DFT results

At the r2SCAN molecular dynamics level, the recoil ejection of O from the surface of bare rutile SnO2 (110) slab (one run with a 7.515 eV kick on the outermost O, 2-fold O-Sn bonded to the surface, 50° from the outward normal at a random open azimuth, 1.29 nm² surface cell at 0 K) shows an E_kin,⊥ of the O atom at 9.06 fs of 2.15 eV, an E_kin,⊥ of the O atom at 20.76 fs of 1.02 eV, an E_kin,⊥ of the O atom at 39.56 fs of 0.42 eV, an E_kin,⊥ of the O atom at 63.69 fs of 0.29 eV and an E_kin,⊥ of the O atom at 93.25 fs of 0.21 eV.
According to r2SCAN molecular dynamics, the recoil ejection of O from the surface of rearranged form of fluorinated β-Ga2O3(010), with terminal F and bridging F (O atom 3.01 Å below the topmost atom, with 4 O-Ga bonds to the surface, 11.9 eV recoil along the outward surface normal, 1.37 nm² cell, 0 K, single trajectory) has an E_kin,⊥ of the O atom at 4.58 fs of 10.41 eV, an E_kin,⊥ of the O atom at 9.69 fs of 6.99 eV, an E_kin,⊥ of the O atom at 15.37 fs of 4.44 eV, an E_kin,⊥ of the O atom at 23.47 fs of 2.39 eV, an E_kin,⊥ of the O atom at 34 fs of 1.45 eV and an E_kin,⊥ of the O atom at 47.88 fs of 1.16 eV.
At the r2SCAN molecular dynamics level, the recoil ejection of O from the surface of initially bare cubic TaN(100), then modified (added O: 5.2 per nm²) (outermost O atom with 2 O-Ta bonds to the surface, 8.864 eV recoil along the outward surface normal, 0.77 nm² cell, 0 K, single trajectory) shows an E_kin,⊥ of the O atom at 5.39 fs of 7.05 eV, an E_kin,⊥ of the O atom at 11.87 fs of 4.17 eV, an E_kin,⊥ of the O atom at 20.43 fs of 2.47 eV, an E_kin,⊥ of the O atom at 29.12 fs of 1.66 eV, an E_kin,⊥ of the O atom at 41.64 fs of 1.08 eV and an E_kin,⊥ of the O atom at 58.81 fs of 0.76 eV.
According to r2SCAN molecular dynamics, the recoil ejection of O from the surface of amorphous Si2N2O with 1.7 NH2, 3.4 OH and 3.4 NH per nm² (kick along the outward normal to the O atom, which has 2 O-Si bonds to the surface and lies 2.79 Å below the highest atom, 1.18 nm² cell at 0 K, one trajectory after a recoil of 17.06 eV) (remark: a learned potential made the glass) has an E_kin,⊥ of the O atom at 43.6 fs of 2.31 eV and an E_kin,⊥ of the O atom at 52.6 fs of 2.11 eV.